Computed values

With HISS, we obtain for C_Si + F near the 4H-SiC/SiO2 interface (polar faces) (3.2 Å deep in 4H-SiC, interface 1, Si-face (0001) 4H-SiC/SiO2) (remark: one site in one model; shallow levels aren't counted; includes a wider rearrangement of the stack; its depth differs with its charge) a stable charge with the Fermi level at the VBM of 4H-SiC of 3 e and a stable charge with the Fermi level at the CBM of 4H-SiC of -1 e.